{"compound": "OH-terminated α-cristobalite SiO2(101) bearing 4.9 single Si–OH groups per square nanometer", "system": "adsorbed product of the step O-MoOCl3* + H2O → O-MoOCl2(OH)* + HCl (earlier: MoOCl4 binds at O-H and loses Cl as HCl), adsorbate coverage of 0.61 per nm²", "method": "r2SCAN on r2SCAN+rVV10 geometries", "remark": "the product may have lower forms", "vacuum level (VL) shift due to the adsorbate, referenced to the adsorbate-free surface [eV]": 0.42}
{"compound": "hydroxylated α-Al2O3(0001), with 15.3 bridging OH per nm²", "system": "reacted HI (split into I (with no bond to the surface) and H (on O)), coverage 0.73 per nm²", "method": "r2SCAN on r2SCAN+rVV10 geometries", "remark": "other products may be lower", "vacuum level (VL) shift due to the adsorbate, referenced to the adsorbate-free surface [eV]": 1.40}